{"formula": "MnNi", "sg": "C2/m, #12", "xc": "r2SCAN+rVV10", "net magnetic moment μ [μ_B/atom]": 0.00}
{"formula": "In5LiS4Se4", "sg": "F-43m, #216", "xc": "r2SCAN+rVV10", "average volume per atom [Å3/atom]": 23.7}
{"formula": "NaPt4As2", "sg": "Cmmm", "xc": "r2SCAN", "ΔHf [eV/atom]": -0.36}
{"formula": "TlNbSe3", "sg": "P63mc", "xc": "r2SCAN+rVV10", "volumetric mass density [g cm⁻³]": 6.60, "ΔE vs. competing phases [meV atom⁻¹]": 81, "cohesive energy [eV/atom]": 4.14, "D(EF) [per eV per atom]": 0.13}
{"formula": "Rb2MnTe2", "sg": "Ibam", "xc": "r2SCAN", "ΔHf [eV/atom]": -1.10}
{"formula": "Li2BaSrH6", "sg": "P4/mmm", "xc": "r2SCAN", "ΔHf [eV/atom]": -0.61}
{"formula": "ZrNI", "sg": "P-1", "xc": "PBE", "ΔHf [eV/atom]": -1.42}
{"formula": "Ac2NiO4", "sg": "P4/nmm", "xc": "r2SCAN+U+rVV10", "ΔHf [eV/atom]": -2.98}